Computed values

## Cd2 Cs2 S3 [C2/m]
r2SCAN+rVV10 results
mean Bader atomic volume of cesium: 38.1 Å3
mean Bader atomic volume of cadmium: 20.3 Å3
mean Bader atomic volume of sulfur: 32.8 Å3

## LaPd3Si2 [C2/m]
r2SCAN results
mean Bader atomic volume of lanthanum: 20.5 Å3
mean Bader atomic volume of palladium: 18.6 Å3
mean Bader atomic volume of silicon: 14.9 Å3

## La3Rh2Si3 [Cmcm]
r2SCAN results
mean Bader atomic volume of lanthanum: 23.3 Å3
mean Bader atomic volume of rhodium: 21.9 Å3
mean Bader atomic volume of silicon: 21.8 Å3

## O6 Sr2 Ta1 Yb1 [P21/c]
r2SCAN results
mean Bader atomic volume of strontium: 16.4 Å3
mean Bader atomic volume of ytterbium: 11.8 Å3
mean Bader atomic volume of tantalum: 8.9 Å3
mean Bader atomic volume of oxygen: 14.1 Å3

## La2GaAlO6 [C2/m]
r2SCAN results
mean Bader atomic volume of lanthanum: 16.9 Å3
mean Bader atomic volume of gallium: 6.5 Å3
mean Bader atomic volume of aluminum: 3.1 Å3
mean Bader atomic volume of oxygen: 11.7 Å3

## C14H18Cl4MoN2 [C2/m]
r2SCAN+rVV10 results
mean Bader atomic volume of nitrogen: 12.1 Å3
mean Bader atomic volume of hydrogen: 6.1 Å3
mean Bader atomic volume of molybdenum: 11.9 Å3
mean Bader atomic volume of carbon: 10.1 Å3
mean Bader atomic volume of chlorine: 30.2 Å3

## As1 Au1 Se1 [P21/c]
r2SCAN+rVV10 results
mean Bader atomic volume of gold: 23.1 Å3
mean Bader atomic volume of arsenic: 22.0 Å3
mean Bader atomic volume of selenium: 25.1 Å3

## Si2 Sn1 Sr2 [Cmmm]
r2SCAN results
mean Bader atomic volume of strontium: 20.1 Å3
mean Bader atomic volume of tin: 40.6 Å3
mean Bader atomic volume of silicon: 27.1 Å3

## Ga3 Ir1 La3 [C2/m]
r2SCAN results
mean Bader atomic volume of lanthanum: 25.0 Å3
mean Bader atomic volume of iridium: 27.1 Å3
mean Bader atomic volume of gallium: 24.7 Å3

## B2 Ca2 Fe1 O6 [C2/m]
r2SCAN+U results
mean Bader atomic volume of calcium: 11.6 Å3
mean Bader atomic volume of iron: 9.2 Å3
mean Bader atomic volume of boron: 1.5 Å3
mean Bader atomic volume of oxygen: 13.5 Å3

## Au1 In1 Mg1 Ti1 [P4mm]
r2SCAN results
mean Bader atomic volume of magnesium: 6.4 Å3
mean Bader atomic volume of titanium: 12.2 Å3
mean Bader atomic volume of gold: 27.9 Å3
mean Bader atomic volume of indium: 29.7 Å3

## Rb4PoO5 [P-1]
r2SCAN results
mean Bader atomic volume of rubidium: 25.7 Å3
mean Bader atomic volume of polonium: 12.8 Å3
mean Bader atomic volume of oxygen: 16.8 Å3

## LiVOsSi [F-43m]
r2SCAN results
mean Bader atomic volume of lithium: 2.8 Å3
mean Bader atomic volume of vanadium: 10.2 Å3
mean Bader atomic volume of osmium: 22.6 Å3
mean Bader atomic volume of silicon: 14.4 Å3

## Mo1 Ni4 [I4/m]
r2SCAN results
mean Bader atomic volume of molybdenum: 12.8 Å3
mean Bader atomic volume of nickel: 11.0 Å3

## Fe1 O4 V1 [Pnc2]
r2SCAN+U results
mean Bader atomic volume of iron: 7.6 Å3
mean Bader atomic volume of vanadium: 6.4 Å3
mean Bader atomic volume of oxygen: 11.6 Å3

## C18H14F6N2 [P21/c]
r2SCAN+rVV10 results
mean Bader atomic volume of carbon: 9.4 Å3
mean Bader atomic volume of hydrogen: 6.6 Å3
mean Bader atomic volume of nitrogen: 14.7 Å3
mean Bader atomic volume of fluorine: 15.4 Å3